Calculated properties

ordered MgBr0.5Cl1.5 [No. 166], Al_{Mg} defect, reduced coordinates (0.5, 0, 0), position 9e by r2SCAN+rVV10 with HSE06 band edges → zero phonon line (hole capture at charge 0) 4.89 eV, relaxation energy (hole capture at charge 0) 1.37 eV, mean phonon energy (hole capture at charge 0) 26 meV, lower bound on the Huang Rhys factor (hole capture at charge 0) 52.3, classical barrier to nonradiative capture (hole capture at charge 0) 2.26 eV, emission peak if radiative (hole capture at charge 0) 3.52 eV
CaTiF6 [Fm-3m], (100) surface, ending in F over CaTiF4, from the bulk band edges by HSE06 hybrid DFT → electron affinity 4.0 eV
Sr2CaWO6 [P21/c], Sr on Ca's site by r2SCAN with HSE06 band edges (remark: further charges may be stable) → unpaired electrons (charge +2) 0.00, unpaired electrons (charge +1) 1, unpaired electrons (charge 0) 0.00
scandium(III) sulfide [No. 2], S_{i} defect, optimal growth conditions for forming the defect by r2SCAN with HSE06 band edges (remark: further charges may be stable) → formation energy with Fermi level at valence band top (charge 0) 1.35 eV, formation energy with Fermi level at valence band top (charge -1) 3.71 eV